Calculations on an Y2Tc3Rh(0001) slab (space group P6_3/mmc) with DFT (PBEsol) yield a specific surface energy of 2.02 J/m2.
With r2SCAN meta-GGA, we obtain for a Cu2SCl(113) slab (space group P-4m2) a specific surface energy of 0.40 J/m2.
Calculations on the (112) surface of Pd3S (space group Cmcm) with r2SCAN meta-GGA yield a specific surface energy of 1.02 J/m2.
With r2SCAN meta-GGA, we obtain for a DyGaO3(01-12) slab (space group R3m) a specific surface energy of 0.90 J/m2.
With r2SCAN meta-GGA, we obtain for a CaZnAlSbO6(101) slab (space group P4_2/n) a specific surface energy of 1.66 J/m2.
With r2SCAN meta-GGA, we obtain for a Zn2Ge2AsP3(001) slab (space group C2) a specific surface energy of 0.86 J/m2.
With r2SCAN meta-GGA, we obtain for a KCu4Se3(101) slab (space group P4/mmm) a specific surface energy of 0.29 J/m2.
Calculations on an Ag2AuGe(111) slab (space group Pmm2) with r2SCAN meta-GGA yield a specific surface energy of 0.69 J/m2.